First-principles data

CrRh3Zn2 [#123] by r²SCAN → normalized volume derivative of the magnetic moment, (V/M)(dM/dV) 1.04, bulk modulus B 198 GPa
Sc4BiP2 [Cmcm] by r²SCAN → zz component of the Bi electric-field-gradient tensor in its principal axis system -24.9 ×10²¹ V/m², (Vxx − Vyy)/Vzz at the Bi site 0.26, absolute value of eQV_zz/h at the bismuth nucleus 254 MHz, maximum bismuth nuclear quadrupole resonance (NQR) frequency 42.2 MHz, zz component of the P electric-field-gradient tensor in its principal axis system -0.98 ×10²¹ V/m², (Vxx − Vyy)/Vzz at the P site 0.10
Y6RuIr5 [Immm] by r²SCAN → interband imaginary permittivity ε″ at 3 eV 7.8, interband imaginary permittivity ε″ at 5 eV 13
CaMgAg4 [P6/mmm] by r²SCAN → unscreened intraband plasma energy 7.10 eV, minimum Drude plasma frequency over polarization directions 5.64 eV, lowest plasmon energy 8.37 eV, localized surface plasmon resonance quality factor −ε1/ε2 at 633 nm 2.1, total solar absorptance of an opaque surface 17 %, visible light transmission (VLT) through a 10 nm film 41 %
KInZrCl6 [#163] by r2SCAN+rVV10 → number of 3p electrons per chlorine atom in filled states 5.5, centroid of the occupied Cl 3p PDOS (E_VBM = 0) -2.76 eV
LiTlPuBr6 [#163] by r2SCAN+rVV10 → convex hull distance ΔE_hull 34 meV per atom, cohesive energy 3.31 eV per atom, ρ 5.12 g cm⁻³, formation energy E_f calculated with spin–orbit coupling (SOC) -1.464 eV per atom
Sc3CoGa [Fmmm] by r²SCAN → average Bader volume of Sc 12.9 Å3, average Bader volume of Co 26.4 Å3, average Bader volume of Ga 28.9 Å3
BaSr19 [#123] by r²SCAN → partial DOS of Ba 5d states at EF per eV and Ba atom 1.01, partial DOS of Sr 4d states at EF per eV and Sr atom 0.54